Simulation summary

[r²SCAN] GaIn3AsPSb2 (Cm), (001)-plane biaxial strain: -1.5%, cell clamped out of plane: calculated electronic band gap = 0.00 eV